{"compound": "K₂CsAsO₄", "space_group": "I4̄2m", "system": "+1% uniaxial strain along [110], other dimensions held", "method": "DFT (PBEsol)", "energy relative to the unstrained cell [meV/atom]": 0.154, "uniaxial stress, positive in tension [GPa]": 0.471}
{"compound": "Lu₄Cu₄Se₇S", "space_group": "Imm2", "method": "DFT (r2SCAN)", "volume [Å³/atom]": 25.4}
{"compound": "Sn₂BiNaO₆", "space_group": "C2/m", "method": "mBJ", "hole mass (harmonic mean over directions) [m_e]": 2.708}
{"compound": "Zn₄Au₂Sc₈MgLi", "space_group": "P2/m", "method": "WC", "density of states within about 0.4 eV of the Fermi level [states/eV per atom]": 0.919}
{"compound": "Na₄CsCl₅", "space_group": "Immm", "method": "DFT (r2SCAN)", "remark": "doubtful", "hole mass (harmonic mean over directions) [m_e]": 1.073}
{"compound": "CuAuAgIn", "space_group": "I-4m2", "system": "at 6 GPa", "method": "DFT (PBEsol)", "volume [Å³/atom]": 15.8}
{"compound": "ZrTiO₄ (zirconium titanate)", "space_group": "P2₁", "system": "+3.38% shear strain between [010] and [001]", "method": "PET-OMAD-S (machine-learned potential)", "energy relative to the unstrained cell [meV/atom]": 2.926, "shear stress [GPa]": 2.756}
{"compound": "Ir₂YGeP", "space_group": "I4mm", "method": "hybrid DFT (HSE06)", "density of states within about 0.2 eV of the Fermi level [states/eV per atom]": 0.259}
{"compound": "KIrSe2", "space_group": "P-3m1", "system": "on the lattice of KIrS2", "method": "hybrid DFT (HSE06)", "mean distance to the nearest neighbour [Å]": 2.610, "mean distance from the Se site to its 3 nearest neighbours [Å]": 2.457}
{"compound": "cinnabar-type cadmium telluride", "system": "+4.5% shear strain between [11-20] and [1-100]", "method": "DFT (PBEsol)", "mean distance to the nearest neighbour [Å]": 2.818, "shortest distance from Cd to its first shell of neighbours [Å]": 2.814, "longest distance from Cd to its first shell of neighbours [Å]": 2.844}
{"compound": "InAl₂GaCo₃", "space_group": "C2/m", "system": "-4.5% biaxial strain in the (001) plane", "method": "PET-OMat-S (machine-learned potential)", "energy relative to the unstrained cell [meV/atom]": 57.95, "mean in-plane stress, positive in tension [GPa]": -16.06}
{"compound": "CoNiAgCu", "space_group": "Pmm2", "system": "+1% uniaxial strain along [001]", "method": "TM", "density of states within about 0.2 eV of the Fermi level [states/eV per atom]": 0.772, "mean Fermi velocity [10⁵ m/s]": 3.381, "spin polarisation near the Fermi level [%]": -49.89, "largest spin moment on one atom [μB]": 1.803}